First-principles data

At the r²SCAN on r²SCAN+rVV10 geometries level, a missing N atom at the 180° domain boundary on (11-20) in wurtzite-phase AlN (armchair inversion domain boundary, defect charge state +1, one defect per 107 Å² of wall area, wall kept planar as it moves) (remark: not checked against measurements) shows an intrinsic domain-wall motion barrier (no defect) for the same wall area of 2.048 eV.
At the HSE06 + transition-state theory with r²SCAN prefactors level, H interstitial in amorphous Ga-Zn-O (Ga:Zn = 1:2) (156-atom supercell, sample 6) (remark: a learned potential made the glass; the activation energy is too high, to judge by measurements; a lower path may be missing) shows an activation energy for defect diffusion (charge +1, 100–400 °C) of 1.23 eV and a log10 of the pre-exponential factor of the diffusion coefficient in cm²/s, q = +1, from 100 to 400 °C of -0.5.
According to HSE06 (relaxed in HSE06), N on O's site in amorphous In-Ga-Zn oxide (In:Ga:Zn = 1:3:2) (at an O site originally bonded to Ga at 1.84 Å, Zn at 1.98 Å, Ga at 2.01 Å, Zn at 2.16 Å) (remark: a learned potential made the glass; not checked against measurements, and a related check on crystals missed; one site in one model) has an effective U of the defect of -0.77 eV.
According to HSE06 on r²SCAN geometries, an In atom (bonded to 6 O; 3.55 Å from the defect) at an O vacancy (charge 0; the missing O was bonded to 2 In and 2 Zn; nearest metals Zn at 1.8 Å, In at 1.9 Å, Zn at 2.2 Å, In at 2.5 Å and In at 2.9 Å) in amorphous In-Ga-Zn oxide (In:Ga:Zn = 2:1:2) (remark: such values missed their lab check, which had only other elements; a learned potential made the glass; it may ionize in a larger cell) has an indium-115 quadrupolar coupling C_Q of 146 MHz.